First-principles data

HSE gives monoclinic Ca2Nb2O7 [C2/m, no. 12] a calculated Eg (direct) of 5.803 eV.